First-principles data

Compound; Symmetry; Case; Method; Remark; Result
Mo-Rh compound MoRh; Pmma, no. 51; -; r²SCAN; -; mean atomic volume 14.5 Å³/atom
CoNi2Ga; P4/mmm; -3% biaxial strain in the (001) plane, other dimensions held; r²SCAN; without LO-TO splitting; highest Γ-point phonon frequency 321 1/cm
TaNbC2; P-6m2; at 20 GPa; PBEsol+DMFT; -; "highest long-lived on-site d-electron moment in the paramagnetic (PM) phase 0.000 μB; maximum instantaneous local moment of a d shell 1.651 μB; m*/m_band 1.027"
Hg2SiSe4; I-42m, no. 121; -; GGA-PBEsol; -; bulk modulus 30 GPa
Ga3PAsSb; P3m1, no. 156; -1% strain applied along the [0001] axis; r²SCAN; -; "unit-cell parameter a 4.077 Å; lattice constant c 39.53 Å; D_calc 5.098 g cm⁻³; mean nearest-neighbour distance 2.431 Å; min. Ga–1NN distance 2.339 Å; maximum first-shell bond length around gallium 2.636 Å"
tantalum molybdenum nitride TaMoN; P4/nmm, no. 129; under uniaxial strain of +2% in the [001] direction, other dimensions fixed; LDA; -; density of states within about 0.2 eV of the Fermi energy 0.267 states/eV per atom
LaCe2In2; Imm2; +0.8% uniaxial strain along [100]; PET-OMat-S (machine-learned potential); -; mean atomic volume 30.5 Å³/atom
Mg-Ni-Ga compound MgNi2Ga; Pm-3m, no. 221; -; r²SCAN; -; mean atomic volume 12.8 Å³/atom
Ag2CuAsTe4; I-4; on the lattice of Ag2CuPTe4; r²SCAN; -; calculated E_gap 0.00 eV
Hf2TeSH2Br2; Pm, no. 6; -; DD-RSH-CAM; -; "absorption edge at α = 10 μm⁻¹ 2.866 eV; reflectance at 589 nm 23.63 %; RI at 589 nm 2.892; imaginary refractive index (589 nm) 0.000; RI at 193 nm 2.273; imaginary refractive index (193 nm) 1.865"
Au-Li compound Au3Li7; C2/m, no. 12; using the Au3Ag7 cell parameters; GGA-PBEsol; -; bulk modulus 24 GPa
CuKRb2Cs2Sb2; R-3m, no. 166; -; MACE-MPA-0 (machine-learned potential); -; bulk modulus 14 GPa